Relaxed structures from a DFT study of Ni substituting for Al at the Σ5 (310)[001] symmetric tilt grain boundary in CsCl-type IrAl

They can include metastable forms and reference structures, such as a clean host or a free molecule. Learned potentials proposed many of the starting structures, and made any amorphous part.

A slab (77 Al, 78 Ir and 1 Ni atoms, net moment 1.9 μB), relaxed in r2SCAN with the first 24 atoms held:
156
Lattice="8.9808 0 0 0 9.4666 0 0 0 38.58" pbc="T T F"
Al 1.499 7.913 16.852
Al 4.492 7.913 16.852
Al 7.486 7.913 16.852
Al 1.499 1.309 17.515
Al 4.492 1.309 17.515
Al 7.486 1.309 17.515
Ir 0.002 5.98 17.542
Ir 2.995 5.98 17.542
Ir 5.989 5.98 17.542
Al 1.499 4.112 18.808
Al 4.492 4.112 18.808
Al 7.486 4.112 18.808
Ir 0.002 9.014 18.815
Ir 2.995 9.014 18.815
Ir 5.989 9.014 18.815
Al 1.499 1.297 20.113
Al 4.492 1.297 20.113
Al 7.486 1.297 20.113
Ir 0.002 5.979 20.097
Ir 2.995 5.979 20.097
Ir 5.989 5.979 20.097
Al 1.499 7.908 20.777
Al 4.492 7.908 20.777
Al 7.486 7.908 20.777
Al 1.501 5.065 6.491
Al 4.495 5.065 6.491
Al 7.489 5.065 6.491
Ir 0.006 3.24 7.345
Ir 2.999 3.24 7.345
Ir 5.993 3.241 7.345
Al 1.501 1.296 8.037
Al 4.494 1.296 8.037
Al 7.488 1.296 8.037
Ir 0.004 6.146 8.191
Ir 2.997 6.146 8.191
Ir 5.991 6.147 8.191
Al 1.501 4.26 9.11
Al 4.494 4.26 9.11
Al 7.488 4.26 9.11
Ir 0.002 8.995 9.115
Ir 2.995 8.995 9.115
Ir 5.989 8.995 9.115
Al 1.5 7.113 9.977
Al 4.494 7.113 9.977
Al 7.487 7.113 9.977
Ir 0.004 2.336 10.098
Ir 2.997 2.336 10.098
Ir 5.991 2.336 10.098
Al 1.5 0.414 10.931
Al 4.493 0.414 10.931
Al 7.487 0.414 10.931
Ir 0.003 5.186 11.027
Ir 2.997 5.186 11.027
Ir 5.991 5.186 11.027
Al 1.5 3.263 11.93
Al 4.494 3.263 11.93
Al 7.487 3.263 11.93
Ir 0.003 7.99 11.964
Ir 2.996 7.99 11.964
Ir 5.99 7.99 11.964
Ir 0.003 1.346 12.908
Ir 2.996 1.346 12.908
Ir 5.99 1.346 12.907
Al 1.5 6.108 12.904
Al 4.493 6.108 12.904
Al 7.487 6.108 12.904
Ir 0.003 4.191 13.834
Ir 2.996 4.191 13.834
Ir 5.99 4.191 13.833
Al 1.499 8.906 13.83
Al 4.493 8.906 13.83
Al 7.486 8.906 13.83
Al 1.499 2.299 14.801
Al 4.493 2.299 14.8
Al 7.487 2.299 14.801
Ir 0.002 7.036 14.795
Ir 2.996 7.036 14.795
Ir 5.989 7.036 14.795
Ir 0.002 0.338 15.744
Ir 2.996 0.338 15.744
Ir 5.989 0.338 15.743
Al 1.499 5.124 15.733
Al 4.493 5.124 15.734
Al 7.486 5.124 15.734
Ir 0.003 3.208 16.715
Ir 2.996 3.208 16.715
Ir 5.99 3.208 16.715
Ir 0.002 3.204 20.904
Ir 2.995 3.204 20.904
Ir 5.989 3.204 20.904
Ir 0.002 0.333 21.889
Ir 2.996 0.333 21.889
Ir 5.989 0.333 21.89
Al 1.499 5.123 21.896
Al 4.493 5.122 21.897
Al 7.485 5.122 21.897
Al 1.499 2.298 22.81
Al 4.492 2.298 22.811
Al 7.486 2.298 22.811
Ir 0.002 7.033 22.851
Ir 2.995 7.033 22.852
Ir 5.989 7.033 22.852
Ir 0.002 4.185 23.789
Ir 2.995 4.185 23.789
Ir 5.989 4.185 23.791
Al 1.499 8.894 23.81
Al 4.492 8.893 23.809
Al 7.486 8.893 23.809
Ir 0.002 1.348 24.705
Ir 2.995 1.347 24.705
Ir 5.989 1.349 24.708
Al 1.499 6.103 24.733
Al 4.491 6.104 24.733
Al 7.487 6.104 24.733
Al 1.499 3.261 25.683
Al 4.487 3.263 25.685
Al 7.491 3.263 25.685
Ir 0.004 7.987 25.701
Ir 2.994 7.986 25.701
Ir 5.989 7.986 25.703
Ir 0.004 5.16 26.602
Ir 2.995 5.16 26.602
Ir 5.989 5.159 26.6
Al 1.499 0.432 26.675
Al 4.488 0.422 26.652
Al 7.491 0.422 26.652
Ir 0.002 2.343 27.532
Ir 2.995 2.344 27.532
Ir 5.989 2.343 27.529
Al 1.499 7.044 27.664
Al 4.484 7.051 27.663
Al 7.494 7.051 27.662
Ir 0.006 8.971 28.503
Ir 2.992 8.971 28.503
Ir 5.989 8.966 28.494
Al 1.498 4.259 28.584
Al 4.498 4.285 28.574
Al 7.481 4.285 28.574
Al 4.488 1.424 29.449
Al 7.491 1.423 29.449
Ni 1.5 1.431 29.472
Ir 2.999 6.147 29.476
Ir 8.979 6.148 29.476
Ir 5.989 6.162 29.466
Ir 3.016 3.312 30.35
Ir 5.99 3.314 30.361
Ir 8.964 3.311 30.35
Al 1.499 7.939 30.52
Al 4.498 7.911 30.56
Al 7.481 7.911 30.561
Ir 3.025 0.404 31.213
Ir 5.989 0.409 31.235
Ir 8.955 0.404 31.212
Al 1.499 2.213 32.001
Al 4.496 2.239 32.074
Al 7.483 2.238 32.074

A slab (77 Al, 78 Ir and 1 Ni atoms, net moment 1.6 μB), relaxed in r2SCAN with the first 24 atoms held:
156
Lattice="8.9808 0 0 0 9.4666 0 0 0 38.58" pbc="T T F"
Al 1.499 7.913 16.852
Al 4.492 7.913 16.852
Al 7.486 7.913 16.852
Al 1.499 1.309 17.515
Al 4.492 1.309 17.515
Al 7.486 1.309 17.515
Ir 0.002 5.98 17.542
Ir 2.995 5.98 17.542
Ir 5.989 5.98 17.542
Al 1.499 4.112 18.808
Al 4.492 4.112 18.808
Al 7.486 4.112 18.808
Ir 0.002 9.014 18.815
Ir 2.995 9.014 18.815
Ir 5.989 9.014 18.815
Al 1.499 1.297 20.113
Al 4.492 1.297 20.113
Al 7.486 1.297 20.113
Ir 0.002 5.979 20.097
Ir 2.995 5.979 20.097
Ir 5.989 5.979 20.097
Al 1.499 7.908 20.777
Al 4.492 7.908 20.777
Al 7.486 7.908 20.777
Al 1.497 5.101 6.471
Al 4.512 5.074 6.485
Al 7.473 5.077 6.486
Ni 1.54 8.014 7.244
Ir 5.992 3.243 7.336
Ir 0.007 3.283 7.338
Ir 2.996 3.285 7.34
Al 1.5 1.312 7.981
Al 4.485 1.313 8.023
Al 7.5 1.312 8.024
Ir 5.991 6.146 8.196
Ir -0.001 6.192 8.168
Ir 2.997 6.177 8.17
Al 4.511 4.247 9.115
Al 7.474 4.249 9.112
Al 1.497 4.271 9.105
Ir 0.01 8.991 9.079
Ir 2.996 9.005 9.094
Ir 5.994 9.013 9.113
Al 1.501 7.099 10.022
Al 4.496 7.124 9.975
Al 7.483 7.123 9.979
Ir 0.006 2.328 10.085
Ir 2.997 2.328 10.087
Ir 5.993 2.338 10.095
Al 1.497 0.416 10.928
Al 4.507 0.423 10.942
Al 7.478 0.423 10.942
Ir 3.002 5.184 11.011
Ir 5.99 5.19 11.03
Ir 8.977 5.185 11.011
Al 1.5 3.263 11.923
Al 4.492 3.262 11.928
Al 7.489 3.262 11.928
Ir 3.001 8 11.954
Ir 5.989 7.991 11.967
Ir 8.977 7.999 11.955
Ir 0.004 1.35 12.906
Ir 2.995 1.35 12.907
Ir 5.99 1.35 12.909
Al 1.5 6.11 12.9
Al 4.492 6.108 12.904
Al 7.487 6.108 12.905
Ir 0.004 4.193 13.827
Ir 2.995 4.193 13.827
Ir 5.99 4.192 13.832
Al 1.499 8.907 13.829
Al 4.493 8.909 13.834
Al 7.486 8.909 13.834
Al 1.499 2.301 14.801
Al 4.493 2.302 14.802
Al 7.487 2.302 14.803
Ir 0.002 7.037 14.79
Ir 2.996 7.038 14.789
Ir 5.989 7.036 14.794
Ir 0.002 0.34 15.742
Ir 2.995 0.34 15.742
Ir 5.989 0.34 15.743
Al 1.499 5.126 15.732
Al 4.492 5.125 15.733
Al 7.487 5.125 15.733
Ir 0.004 3.209 16.714
Ir 2.995 3.209 16.714
Ir 5.989 3.208 16.716
Ir 0.002 3.204 20.904
Ir 2.995 3.204 20.904
Ir 5.989 3.203 20.904
Ir 0.002 0.333 21.89
Ir 2.996 0.332 21.89
Ir 5.989 0.331 21.889
Al 1.498 5.122 21.896
Al 4.493 5.122 21.896
Al 7.486 5.122 21.896
Al 1.499 2.296 22.809
Al 4.493 2.296 22.81
Al 7.485 2.296 22.809
Ir 0.001 7.031 22.854
Ir 2.996 7.031 22.854
Ir 5.989 7.03 22.853
Ir 0.002 4.184 23.788
Ir 2.997 4.183 23.788
Ir 5.989 4.183 23.791
Al 1.499 8.89 23.809
Al 4.493 8.89 23.808
Al 7.486 8.89 23.808
Ir 0.001 1.347 24.705
Ir 2.997 1.347 24.705
Ir 5.989 1.346 24.707
Al 1.499 6.1 24.733
Al 4.495 6.1 24.734
Al 7.484 6.1 24.734
Al 1.499 3.262 25.679
Al 4.495 3.261 25.685
Al 7.484 3.261 25.685
Ir 0.002 7.982 25.703
Ir 2.997 7.982 25.703
Ir 5.989 7.982 25.704
Al 1.5 0.421 26.647
Al 7.486 0.42 26.65
Ir 0 5.153 26.601
Ir 2.999 5.153 26.601
Ir 5.989 5.153 26.611
Al 4.494 0.42 26.651
Ir 0.005 2.33 27.52
Ir 2.993 2.331 27.52
Ir 5.99 2.338 27.539
Al 1.499 7.036 27.663
Al 4.495 7.041 27.668
Al 7.485 7.041 27.667
Ir 0.007 8.966 28.482
Ir 2.992 8.965 28.483
Ir 5.99 8.97 28.5
Al 1.5 4.287 28.558
Al 4.495 4.271 28.593
Al 7.485 4.272 28.593
Al 4.486 1.421 29.472
Al 7.495 1.42 29.472
Al 1.5 1.471 29.514
Ir 3.003 6.146 29.475
Ir 8.975 6.147 29.476
Ir 5.989 6.165 29.49
Ir -0.001 3.324 30.315
Ir 3 3.324 30.317
Ir 5.992 3.322 30.379
Al 1.499 7.893 30.522
Al 4.465 7.958 30.549
Al 7.517 7.958 30.549
Ir 0.055 0.401 31.202
Ir 2.95 0.399 31.2
Ir 5.992 0.416 31.241
Al 4.446 2.222 32.039
Al 7.536 2.222 32.04

A slab (78 Al and 78 Ir atoms), relaxed in r2SCAN with the first 24 atoms held:
156
Lattice="8.9808 0 0 0 9.4666 0 0 0 38.58" pbc="T T F"
Al 1.499 7.913 16.852
Al 4.492 7.913 16.852
Al 7.486 7.913 16.852
Al 1.499 1.309 17.515
Al 4.492 1.309 17.515
Al 7.486 1.309 17.515
Ir 0.002 5.98 17.542
Ir 2.995 5.98 17.542
Ir 5.989 5.98 17.542
Al 1.499 4.112 18.808
Al 4.492 4.112 18.808
Al 7.486 4.112 18.808
Ir 0.002 9.014 18.815
Ir 2.995 9.014 18.815
Ir 5.989 9.014 18.815
Al 1.499 1.297 20.113
Al 4.492 1.297 20.113
Al 7.486 1.297 20.113
Ir 0.002 5.979 20.097
Ir 2.995 5.979 20.097
Ir 5.989 5.979 20.097
Al 1.499 7.908 20.777
Al 4.492 7.908 20.777
Al 7.486 7.908 20.777
Al 1.502 5.027 6.45
Al 4.529 5.078 6.461
Al 7.453 5.079 6.462
Ir 5.991 3.249 7.331
Ir 3.017 3.292 7.337
Ir 8.965 3.294 7.338
Al 1.502 7.984 7.377
Al 4.5 1.316 8.007
Al 7.484 1.316 8.007
Al 1.5 1.394 8.043
Ir 0.002 6.186 8.132
Ir 3 6.183 8.132
Ir 5.991 6.154 8.179
Al 1.501 4.27 9.099
Al 4.521 4.252 9.113
Al 7.461 4.252 9.113
Ir 0.004 9.018 9.075
Ir 2.999 9.017 9.073
Ir 5.992 9.023 9.108
Al 1.5 7.088 10.037
Al 4.498 7.127 9.963
Al 7.484 7.127 9.963
Ir 0 2.33 10.087
Ir 3.003 2.329 10.087
Ir 5.992 2.343 10.095
Al 1.501 0.422 10.936
Al 4.516 0.427 10.952
Al 7.466 0.428 10.952
Ir 3.004 5.189 10.998
Ir 5.991 5.197 11.028
Ir 8.977 5.188 10.998
Al 1.5 3.266 11.922
Al 4.495 3.268 11.932
Al 7.486 3.268 11.932
Ir 3.002 8.003 11.943
Ir 8.977 8.004 11.943
Ir 5.99 7.99 11.964
Ir 0.003 1.352 12.906
Ir 2.996 1.352 12.906
Ir 5.99 1.355 12.913
Al 1.5 6.111 12.898
Al 4.492 6.111 12.904
Al 7.488 6.111 12.904
Ir 0.005 4.196 13.823
Ir 2.995 4.196 13.823
Ir 5.99 4.194 13.832
Al 1.499 8.909 13.827
Al 4.494 8.909 13.834
Al 7.485 8.91 13.834
Al 1.499 2.303 14.802
Al 4.491 2.305 14.805
Al 7.488 2.305 14.805
Ir 0.003 7.039 14.785
Ir 2.995 7.039 14.785
Ir 5.99 7.037 14.794
Ir 0.003 0.341 15.741
Ir 2.995 0.341 15.74
Ir 5.989 0.341 15.743
Al 1.499 5.127 15.732
Al 4.492 5.126 15.733
Al 7.487 5.126 15.733
Ir 0.004 3.209 16.715
Ir 2.995 3.209 16.715
Ir 5.99 3.209 16.716
Ir 0.002 3.203 20.904
Ir 2.995 3.204 20.904
Ir 5.989 3.203 20.904
Ir 0.002 0.332 21.89
Ir 2.996 0.332 21.89
Ir 5.989 0.331 21.889
Al 1.498 5.122 21.896
Al 4.493 5.121 21.895
Al 7.486 5.121 21.895
Al 1.499 2.296 22.809
Al 4.493 2.296 22.809
Al 7.485 2.296 22.809
Ir 0.001 7.03 22.853
Ir 2.996 7.03 22.853
Ir 5.989 7.03 22.853
Ir 0.002 4.183 23.788
Ir 2.997 4.183 23.788
Ir 5.989 4.183 23.791
Al 1.499 8.889 23.808
Al 4.493 8.889 23.807
Al 7.486 8.889 23.807
Ir 0.001 1.347 24.705
Ir 2.997 1.346 24.705
Ir 5.989 1.345 24.707
Al 1.499 6.099 24.733
Al 4.495 6.099 24.734
Al 7.484 6.099 24.734
Al 1.499 3.261 25.678
Al 4.495 3.261 25.684
Al 7.484 3.261 25.684
Ir 0.002 7.981 25.702
Ir 2.997 7.981 25.702
Ir 5.989 7.982 25.704
Al 1.5 0.421 26.646
Al 4.494 0.42 26.65
Al 7.486 0.42 26.649
Ir 0 5.152 26.6
Ir 2.999 5.152 26.6
Ir 5.989 5.153 26.61
Ir 0.005 2.33 27.519
Ir 2.993 2.33 27.52
Ir 5.99 2.338 27.538
Al 1.499 7.035 27.662
Al 4.495 7.041 27.667
Al 7.485 7.041 27.666
Ir 0.007 8.965 28.481
Ir 2.992 8.965 28.482
Ir 5.99 8.969 28.499
Al 1.5 4.287 28.557
Al 4.495 4.271 28.593
Al 7.485 4.272 28.592
Al 4.486 1.421 29.47
Al 7.495 1.42 29.471
Al 1.5 1.471 29.513
Ir 3.003 6.146 29.475
Ir 8.975 6.147 29.476
Ir 5.989 6.165 29.489
Ir 3 3.323 30.316
Ir 8.98 3.323 30.314
Ir 5.992 3.321 30.378
Al 1.499 7.893 30.521
Al 4.465 7.957 30.548
Al 7.517 7.958 30.549
Ir 0.055 0.401 31.201
Ir 2.95 0.399 31.199
Ir 5.992 0.416 31.239
Al 4.446 2.222 32.038
Al 7.536 2.221 32.039

A slab (77 Al, 78 Ir and 1 Ni atoms, net moment 1.5 μB), relaxed in r2SCAN with the first 24 atoms held:
156
Lattice="8.9808 0 0 0 9.4666 0 0 0 38.58" pbc="T T F"
Al 1.499 7.913 16.852
Al 4.492 7.913 16.852
Al 7.486 7.913 16.852
Al 1.499 1.309 17.515
Al 4.492 1.309 17.515
Al 7.486 1.309 17.515
Ir 0.002 5.98 17.542
Ir 2.995 5.98 17.542
Ir 5.989 5.98 17.542
Al 1.499 4.112 18.808
Al 4.492 4.112 18.808
Al 7.486 4.112 18.808
Ir 0.002 9.014 18.815
Ir 2.995 9.014 18.815
Ir 5.989 9.014 18.815
Al 1.499 1.297 20.113
Al 4.492 1.297 20.113
Al 7.486 1.297 20.113
Ir 0.002 5.979 20.097
Ir 2.995 5.979 20.097
Ir 5.989 5.979 20.097
Al 1.499 7.908 20.777
Al 4.492 7.908 20.777
Al 7.486 7.908 20.777
Al 1.501 5.066 6.49
Al 4.495 5.066 6.49
Al 7.488 5.066 6.49
Ir 0.005 3.242 7.344
Ir 2.999 3.242 7.344
Ir 5.993 3.242 7.344
Al 1.501 1.297 8.037
Al 4.494 1.297 8.037
Al 7.488 1.297 8.037
Ir 0.004 6.148 8.191
Ir 2.997 6.148 8.191
Ir 5.991 6.148 8.19
Al 1.501 4.261 9.109
Al 4.494 4.261 9.109
Al 7.488 4.261 9.109
Ir 0.002 8.996 9.114
Ir 2.995 8.996 9.114
Ir 5.989 8.996 9.114
Al 1.5 7.114 9.977
Al 4.494 7.114 9.977
Al 7.487 7.114 9.977
Ir 0.004 2.337 10.098
Ir 2.997 2.337 10.098
Ir 5.991 2.337 10.098
Al 1.5 0.414 10.93
Al 4.493 0.414 10.93
Al 7.487 0.414 10.93
Ir 0.003 5.187 11.027
Ir 2.997 5.187 11.027
Ir 5.991 5.187 11.027
Al 1.5 3.264 11.929
Al 4.494 3.264 11.929
Al 7.487 3.264 11.929
Ir 0.003 7.991 11.964
Ir 2.996 7.991 11.964
Ir 5.99 7.991 11.964
Ir 0.003 1.347 12.907
Ir 2.996 1.347 12.907
Ir 5.99 1.347 12.907
Al 1.5 6.108 12.904
Al 4.493 6.108 12.904
Al 7.487 6.108 12.904
Ir 0.003 4.191 13.833
Ir 2.996 4.191 13.833
Ir 5.99 4.191 13.833
Al 1.499 8.907 13.83
Al 4.493 8.907 13.83
Al 7.486 8.907 13.83
Al 1.499 2.3 14.8
Al 4.493 2.3 14.8
Al 7.486 2.3 14.8
Ir 0.002 7.037 14.795
Ir 2.996 7.037 14.795
Ir 5.989 7.036 14.795
Ir 0.002 0.339 15.743
Ir 2.996 0.339 15.743
Ir 5.989 0.339 15.744
Al 1.499 5.125 15.733
Al 4.493 5.124 15.733
Al 7.486 5.124 15.733
Ir 0.003 3.209 16.716
Ir 2.996 3.209 16.715
Ir 5.99 3.208 16.715
Ir 0.002 3.203 20.908
Ir 2.996 3.204 20.908
Ir 5.989 3.203 20.904
Ir 0.002 0.331 21.89
Ir 2.995 0.331 21.89
Ir 5.989 0.331 21.89
Al 1.499 5.122 21.896
Al 4.492 5.122 21.895
Al 7.486 5.122 21.895
Al 1.499 2.296 22.811
Al 4.493 2.295 22.811
Al 7.485 2.295 22.811
Ir 0.002 7.03 22.853
Ir 2.995 7.031 22.853
Ir 5.989 7.03 22.853
Ir 0.002 4.184 23.791
Ir 2.996 4.184 23.791
Ir 5.989 4.184 23.787
Al 1.499 8.89 23.809
Al 4.493 8.89 23.809
Al 7.485 8.89 23.809
Ir 0.002 1.345 24.707
Ir 2.996 1.345 24.708
Ir 5.989 1.345 24.71
Al 1.499 6.099 24.736
Al 4.493 6.101 24.733
Al 7.486 6.101 24.733
Al 1.499 3.261 25.679
Al 4.495 3.261 25.679
Al 7.484 3.261 25.679
Ir 0.002 7.982 25.703
Ir 2.996 7.981 25.703
Ir 5.989 7.982 25.705
Ir 2.999 5.151 26.603
Ir 5.989 5.155 26.605
Ir 8.979 5.151 26.602
Al 1.499 0.419 26.655
Al 4.49 0.415 26.658
Al 7.488 0.416 26.658
Ir 0 2.342 27.527
Ir 2.999 2.342 27.528
Ir 5.989 2.341 27.533
Al 4.491 7.04 27.669
Al 7.488 7.04 27.669
Al 1.499 7.05 27.66
Ir 0.005 8.969 28.509
Ir 2.993 8.968 28.509
Ir 5.989 8.963 28.501
Al 1.499 4.27 28.571
Al 4.501 4.29 28.582
Al 7.478 4.29 28.581
Al 1.499 1.442 29.456
Al 4.497 1.422 29.467
Al 7.482 1.423 29.467
Ir 0.016 6.142 29.459
Ir 2.982 6.141 29.459
Ir 5.989 6.164 29.49
Ir 3.006 3.327 30.362
Ir 5.99 3.309 30.369
Ir 8.975 3.328 30.361
Ni 1.496 7.947 30.487
Al 4.451 7.929 30.544
Al 7.53 7.928 30.545
Ir 0.018 0.44 31.224
Ir 2.977 0.439 31.224
Ir 5.991 0.397 31.238
Al 4.497 2.226 32.075
Al 7.482 2.229 32.075
Al 1.498 2.275 32.065
